Computed values

CHGNet 0.3.0+D3(BJ) (machine-learned potential) predicts that BiS2 in C2/m (+1.6% uniaxial strain along [001]) (remark: doubtful: it relaxed to a cell whose proportions differ from the given one's by over 8%) has a strain energy per atom of -1.284 meV/atom and a uniaxial stress σ (positive in tension) of 0.197 GPa.
rVV10 predicts that Fe2Sb3 in R-3c (-0.75% biaxial strain in the (0001) plane) (remark: doubtful) has a strain energy per atom of 0.882 meV/atom and a mean in-plane stress σ$_∥$ (positive = tensile) of -0.958 GPa.
Stillinger-Weber (force field) gives Cd2Hg4S3Se3 in P3m1 (+2.4% biaxial strain in the (0001) plane) a strain energy per atom of 10.08 meV/atom and a mean in-plane stress σ$_∥$ (positive = tensile) of 2.488 GPa.
PET-OMat-S (machine-learned potential) gives NiNb in #51 (ε = +2.4% along [001], all other strain components zero) a strain energy per atom of 7.652 meV/atom and a uniaxial stress σ (positive in tension) of 6.761 GPa.
PBEsol predicts that tin dioxide in #87 (shear strain of +2.25% between the [100] and [001] directions) has a strain energy per atom of 1.383 meV/atom and a shear component of the stress tensor of 1.286 GPa.
r²SCAN gives ordered Si$_{0.5}$Sn$_{0.5}$ in #8 (ε$_{biax}$ = -1% in the (001) plane) a strain energy per atom of 2.401 meV/atom and a mean in-plane stress σ$_∥$ (positive = tensile) of -1.288 GPa.
r²SCAN predicts that In3AsS3 in Cm (-0.75% biaxial strain in the (010) plane) has a strain energy per atom of 0.735 meV/atom and a mean in-plane stress σ$_∥$ (positive = tensile) of -0.507 GPa.
PET-OMat-S (machine-learned potential) gives Ni$_3$Pt$_2$Co$_2$ in #12 ([010] axis strained uniaxially by +2.4%) a strain energy per atom of 3.144 meV/atom and a uniaxial stress σ (positive in tension) of 3.457 GPa.
r²SCAN predicts that zinc metagermanate ilmenite (shear strain of +3% between the [1$\bar{1}$00] and [0001] directions) has a strain energy per atom of 0.874 meV/atom and a shear component of the stress tensor of 1.012 GPa.
r²SCAN predicts that RuAl3 in P63/mmc (+2% biaxial strain in the (11-20) plane, other dimensions held) (remark: doubtful) has a strain energy per atom of 12.48 meV/atom.
PET-OMat-S (machine-learned potential) gives Co$_8$Fe$_2$Nb in #12 (shear strain of +5.4% between the [010] and [100] directions) a strain energy per atom of 11.88 meV/atom and a shear component of the stress tensor of 6.075 GPa.
CHGNet 0.3.0 (machine-learned potential) predicts that GaKGeO$_4$ in #82 ([110] axis strained uniaxially by -2%) has a strain energy per atom of 0.940 meV/atom and a uniaxial stress σ (positive in tension) of -0.875 GPa.
r2SCAN+D3(BJ) gives C$_{14}$H$_4$S$_{12}$ in #2 (-3% biaxial (001) strain at constant perpendicular cell length) a strain energy per atom of 2.805 meV/atom and a mean in-plane stress σ$_∥$ (positive = tensile) of -1.256 GPa.
MACE-MPA-0+D3(BJ) (machine-learned potential) gives Zn$_3$HgCdSe$_5$ in #44 (ε$_{biax}$ = +2% in the (001) plane) a strain energy per atom of 2.865 meV/atom and a mean in-plane stress σ$_∥$ (positive = tensile) of 0.886 GPa.
PBEsol predicts that Ga5Al2As5Sb2 in R3m (+1.5% uniaxial strain along [0001]) has a strain energy per atom of 1.887 meV/atom and a uniaxial stress σ (positive in tension) of 1.720 GPa.
r²SCAN gives okayamalite (Ca$_2$B$_2$SiO$_7$) ([100] axis strained uniaxially by -2%) a strain energy per atom of 3.664 meV/atom and a uniaxial stress σ (positive in tension) of -5.481 GPa.
r²SCAN predicts that Sc$_6$S$_2$OSe$_6$ in #44 (ε$_{biax}$ = -3.6% in the (001) plane) has a strain energy per atom of 7.866 meV/atom and a mean in-plane stress σ$_∥$ (positive = tensile) of -1.148 GPa.
OFR2 gives Au3InBi in P3m1 (+3% biaxial strain in the (0001) plane, other dimensions held) (remark: doubtful) a strain energy per atom of 21.14 meV/atom.
PET-OMAD-S+D3(BJ) (machine-learned potential) gives SnHf$_2$GeO$_8$ in #119 (shear strain of +1.5% between the [110] and [001] directions) a strain energy per atom of 0.572 meV/atom and a shear component of the stress tensor of 1.032 GPa.
TM gives MgCaSr$_2$Cl$_8$ in #65 (ε$_{biax}$ = -1% in the (100) plane) a strain energy per atom of 1.614 meV/atom and a mean in-plane stress σ$_∥$ (positive = tensile) of -0.811 GPa.
PBEsol predicts that Ga6AlAs6Sb in R3m (+3% biaxial strain in the (11-20) plane) has a strain energy per atom of 16.91 meV/atom and a mean in-plane stress σ$_∥$ (positive = tensile) of 3.846 GPa.
CHGNet 0.3.0 (machine-learned potential) gives L10 RhTi (ε$_{biax}$ = +2% in the (001) plane) a strain energy per atom of 1.117 meV/atom and a mean in-plane stress σ$_∥$ (positive = tensile) of 0.225 GPa.
GFN1-xTB (tight binding) predicts that a 2D slab of titanium disulfide (biaxial strain ε$_∥$ = +2%) has a strain energy per atom of 5.092 meV/atom and a mean in-plane 2D stress (positive = tensile) of 1.093 N/m.
r²SCAN predicts that Ag3Cd2AsO6 in C2/m (+3.6% shear strain between [010] and [100]) has a strain energy per atom of 2.254 meV/atom and a shear component of the stress tensor of 1.432 GPa.